DFT results

| compound | symmetry | case | functional | remark | highest phonon wavenumber at q = 0 (without LO–TO splitting) [cm^-1] |
|---|---|---|---|---|---|
| SrB₆ (strontium boride) | Pm3̄m, No. 221 | -0.75% uniaxial deformation along [110] | r2SCAN | without LO-TO splitting | 1215 |
| Be₃HgZn₃Se₇ | R3m, No. 160 | - | SevenNet-0 (machine-learned potential) | without LO-TO splitting | 516 |
| LiAlHf₂O₆ | Pmm2, No. 25 | - | SevenNet-l3i5 (machine-learned potential) | without LO-TO splitting | 819 |
| Sr₂Ti₂P₂OF₂ | I4/mmm, No. 139 | - | SevenNet-0 (machine-learned potential) | without LO-TO splitting | 438 |
| SrGeF | R3̄m, No. 166 | - | PBEsol | without LO-TO splitting | 273 |
| Zr₆B₃N₂ | C2/m, No. 12 | - | MACE-MPA-0 (machine-learned potential) | without LO-TO splitting | 507 |
| SrAuP | I4̄m2, No. 119 | - | PBEsol | without LO-TO splitting | 309 |
| AuInGa4Se8 | P-42m | - | PET-OMAD-S (machine-learned potential) | without LO-TO splitting | 272 |
| TiPtO₄ | Cmmm, No. 65 | - | rev-vdW-DF2 | without LO-TO splitting | 756 |
| CdZn2HgS4 | I-4 | - | PET-MAD-S 1.6 (machine-learned potential) | without LO-TO splitting | 310 |
| In₂AlAs₃ | Cmcm, No. 63 | - | PBEsol | without LO-TO splitting | 268 |
| Sn₃Ge₅ | P4̄3m, No. 215 | - | PET-OMat-S (machine-learned potential) | without LO-TO splitting | 236 |
| AgH (silver monohydride) | P6₃mc, No. 186 | - | PBEsol | without LO-TO splitting | 1009 |
| Hf₄GaS₈ | F4̄3m, No. 216 | - | PBEsol | without LO-TO splitting | 353 |
| ZnPb2Sn3Te5Se | Cm | - | PET-MAD-S 1.6 (machine-learned potential) | without LO-TO splitting | 226 |
| AgCrRh₂ | P4/mmm, No. 123 | - | PET-OMat-S (machine-learned potential) | without LO-TO splitting | 259 |
| AlWN₃ | Pmc2₁, No. 26 | - | PBEsol | without LO-TO splitting | 890 |
| Pt₂NiAl₃ | P4̄m2, No. 115 | - | PET-OMat-S (machine-learned potential) | without LO-TO splitting | 337 |
| GaSiO₃ | P3̄1m, No. 162 | - | MACE-MPA-0 (machine-learned potential) | without LO-TO splitting | 762 |
| TiV₅W₂ | I4/mmm, No. 139 | - | PBEsol | without LO-TO splitting | 283 |
| Cd₂AlIn₃S₈ | R3̄m, No. 166 | - | MACE-MPA-0+D3(BJ) (machine-learned potential) | without LO-TO splitting | 360 |
| NbZn₂Tl | P4/mmm, No. 123 | - | PET-MAD-S 1.6 (machine-learned potential) | without LO-TO splitting | 208 |
| Mn₂Ta₂CSi₂ | I4/mmm, No. 139 | - | HSEsol | doubtful; without LO-TO splitting | 817 |
| Hf₄BO₃ | Pm3̄m, No. 221 | - | SevenNet-0 (machine-learned potential) | without LO-TO splitting | 621 |